DFT results

We ran transition-state theory on r²SCAN+rVV10 (no better than guessing on published processes) on the initial uptake of methoxo(methyl)bis(methylcyclopentadienyl)hafnium with no inhibitor on Si(100)-(2×1), with one NH2 and one H on each dimer, and every NH2 on the same side of the row versus amorphous SiO2 with 4.1 OH per nm² (P<sub>prec</sub> = 10 Pa) (remark: this method missed its lab check on sticking probabilities; first steps on ideal surfaces, not a film's selectivity; one patch of a glass that a learned potential made; the reference surface relaxed to a lower form; the slab has a lower form; this approach missed its lab check on selectivity) and found that its log10 of the nitrided Si-to-SiO<sub>2</sub> uptake rate ratio (150 °C) is -11.4, its log10 of the nitrided Si-to-SiO<sub>2</sub> uptake rate ratio (250 °C) is -10.0 and its log10 of the nitrided Si-to-SiO<sub>2</sub> uptake rate ratio (350 °C) is -8.5.